1. trigonal MnN2S2 (P-3m1): rSCAN net moment 0.6 μB/atom
2. MAX-phase GaTi2C, uniaxial [0001] strain of +2.4%: GGA-PBEsol computed band gap 0.0 eV
3. trigonal Sn2In2Au5 (P-3m1): GGA-PBEsol (remark: doubtful) density of states within about 0.2 eV of the Fermi level 0.350 states/eV per atom
4. ScNiCr2O6 (R3), -1.2% uniaxial strain along [11-20]: GGA-PBEsol net moment 0.3 μB/atom